Compound & Case & Method & Remark & ¹¹⁵In nuclear quadrupole coupling constant (C_Q) [MHz] & EFG asymmetry parameter η \\
\hline
amorphous InGaZnO4 (cooled at 3 K/ps) & In atom (bonded to 5 O; 2.97 Å from the defect) at interstitial H (charge +1; as a hydroxyl; nearest metals Zn at 2.4 Å, Zn at 2.5 Å, In at 2.6 Å, Ga at 2.9 Å and In at 3.0 Å) & r²SCAN & such values missed their lab check, which had only other elements; a learned potential made the glass; includes a lasting rearrangement of the glass & 201 & 0.71 \\